DFT results

Compound; Space group; System; Theory; Calculated width of the largest electronic gap close to EF [eV]; Calculated electronic gap between occupied and empty levels [eV]
In6P2As3Sb; P-4m2; point defect Sb_As^0 (site 2 of 2), 24-atom cell; HSE06; 0.498; 0.498
InAl6P4As3; R3m; neutral As vacancy (site 3 of 3), 42-atom cell; r2SCAN; 0.201; 0.152